{"formula": "LiNpSnCl₆", "sg": "#163", "xc": "r2SCAN+rVV10", "electron density of states mass [m_e]": 13, "effective density of conduction states at 300 K [per cm³]": 1.2e+21, "distance to the next conduction band of its spin [eV]": 0.00, "distance to the conduction bottom of the other spin [eV]": 0.60, "hole mass [m_e]": 24, "hole density of states mass [m_e]": 9.9}
{"formula": "CaBi₂ZrO₆", "sg": "#146", "xc": "r2SCAN meta-GGA", "electron density of states mass [m_e]": 2.1, "effective density of conduction states at 300 K [per cm³]": 7.5e+19, "distance to the next conduction band [eV]": 0.54, "hole mass [m_e]": 9.9, "hole density of states mass [m_e]": 18, "effective density of valence states at 300 K [per cm³]": 1.9e+21}
{"formula": "RbAgPuS₃", "sg": "#63", "xc": "r2SCAN+rVV10", "electron density of states mass [m_e]": 6.4, "effective density of conduction states at 300 K [per cm³]": 4.1e+20, "distance to the next conduction band of its spin [eV]": 0.00, "hole mass [m_e]": 1.8, "hole density of states mass [m_e]": 2.9, "effective density of valence states at 300 K [per cm³]": 1.2e+20}
{"formula": "KNp3O9", "sg": "Pm", "xc": "r2SCAN meta-GGA", "electron density of states mass [m_e]": 2.6, "effective density of conduction states at 300 K [per cm³]": 1e+20, "distance to the next conduction band of its spin [eV]": 0.04, "distance to the conduction bottom of the other spin [eV]": 0.13, "hole mass [m_e]": 4.1, "hole density of states mass [m_e]": 4.1}
{"formula": "Tl₂Zn(H₂P₂O₇)₂·2H₂O", "sg": "#2", "xc": "r2SCAN meta-GGA", "electron density of states mass [m_e]": 1.6, "effective density of conduction states at 300 K [per cm³]": 5.1e+19, "distance to the next conduction band [eV]": 0.00, "hole mass [m_e]": 5.1, "hole density of states mass [m_e]": 8.4, "effective density of valence states at 300 K [per cm³]": 6.1e+20}
{"formula": "C₁₄H₁₄O₃", "sg": "#4", "xc": "r2SCAN+rVV10", "electron density of states mass [m_e]": 6.5, "effective density of conduction states at 300 K [per cm³]": 4.1e+20, "distance to the next conduction band [eV]": 0.15, "hole mass [m_e]": 14, "hole density of states mass [m_e]": 11, "effective density of valence states at 300 K [per cm³]": 9.7e+20}
{"formula": "CuZnPdO₄", "sg": "#74", "xc": "r2SCAN meta-GGA", "electron density of states mass [m_e]": 0.45, "effective density of conduction states at 300 K [per cm³]": 7.7e+18, "distance to the next conduction band of its spin [eV]": 0.21, "hole mass [m_e]": 3.7, "hole density of states mass [m_e]": 4.4, "effective density of valence states at 300 K [per cm³]": 2.4e+20}
{"formula": "La₄NiCo₃O₁₂", "sg": "#2", "xc": "r2SCAN+U", "electron density of states mass [m_e]": 1.8, "effective density of conduction states at 300 K [per cm³]": 6.2e+19, "distance to the next conduction band of its spin [eV]": 0.20, "distance to the conduction bottom of the other spin [eV]": 0.02, "hole mass [m_e]": 0.72, "hole density of states mass [m_e]": 0.72}
{"formula": "YbTiSbO₆", "sg": "#149", "xc": "r2SCAN meta-GGA", "electron density of states mass [m_e]": 9.2, "effective density of conduction states at 300 K [per cm³]": 7e+20, "distance to the next conduction band of its spin [eV]": 2.26, "distance to the conduction bottom of the other spin [eV]": 2.26, "hole mass [m_e]": 9.7, "hole density of states mass [m_e]": 8.3}
{"formula": "C₁₃H₉IN₂O₆", "sg": "#2", "xc": "r2SCAN+rVV10", "electron density of states mass [m_e]": 11, "effective density of conduction states at 300 K [per cm³]": 8.8e+20, "distance to the next conduction band [eV]": 0.06, "hole mass [m_e]": 4.6, "hole density of states mass [m_e]": 6.9, "effective density of valence states at 300 K [per cm³]": 4.5e+20}
{"formula": "Cu₃Sb(PO₄)₄", "sg": "#6", "xc": "r2SCAN meta-GGA", "electron density of states mass [m_e]": 5.0, "effective density of conduction states at 300 K [per cm³]": 2.8e+20, "distance to the next conduction band of its spin [eV]": 0.56, "hole mass [m_e]": 4.5, "hole density of states mass [m_e]": 6.0, "effective density of valence states at 300 K [per cm³]": 3.7e+20}
{"formula": "Rb₃Sr₂PaTe₆", "sg": "#12", "xc": "r2SCAN+rVV10", "electron density of states mass [m_e]": 23, "effective density of conduction states at 300 K [per cm³]": 2.8e+21, "distance to the next conduction band [eV]": 0.13, "hole mass [m_e]": 3.2, "hole density of states mass [m_e]": 6.9, "effective density of valence states at 300 K [per cm³]": 4.5e+20}